DFT results

| Crystal | Symmetry | System | Method | Result |
|---|---|---|---|---|
| VNbAsP | Imm2 | - | r2SCAN | density of states within about 0.4 eV of the Fermi energy 0.333 states/eV per atom |
| Ti2Zr2SiGe | Amm2 | periodic 1/1 multilayer | PET-OMAD-S (machine-learned potential) | K_0 119 GPa |
| In3PAs2 | Imm2 | - | SevenNet-l3i5 (machine-learned potential) | VRH shear modulus G 24.77 GPa; isotropic Young's modulus in the Voigt–Reuss–Hill (VRH) scheme 63.86 GPa; maximum phonon frequency at Γ (simulation cell) 306.6 1/cm; Poisson's ratio ν_H in the Hill approximation 0.289; hardness (Vickers, empirical estimate) 3.740 GPa; polycrystalline longitudinal sound velocity 4.052 km/s |
| Fe2CoNi | P4/mmm | - | PBE | total magnetic moment per atom 1.8 μ_B/atom |
| HfSe2 | - | isolated sheet, bilayer, one layer rotated by 180°, Se directly above Se | optB86b-vdW | calculated energy gap 0.6 eV |
| SrLaGe4 | P6/mmm | periodic 1/1 multilayer | PBE+D3(BJ) | density of states within about 0.4 eV of the Fermi energy 0.489 states/eV per atom |
| TaNbVC2 | R3m | - | PBE | volume 12 Å3/atom |
| Mo2TiVSi4 | Pmm2 | - | PBEsol | density of states within about 0.4 eV of the Fermi energy 0.603 states/eV per atom |